Calculated properties

a single P adatom on Cu(100)
functional: transition-state theory on RPBE with r²SCAN+rVV10's prefactor
remark: the same calculation in r2SCAN+rVV10 missed its lab check on barriers
rate constant k_hop(25 °C) per path, easiest direction: 5.7e-06 s⁻¹
rate constant k_hop(100 °C) per path, easiest direction: 0.024 s⁻¹
rate constant k_hop(250 °C) per path, easiest direction: 330 s⁻¹
rate constant k_hop(400 °C) per path, easiest direction: 65000 s⁻¹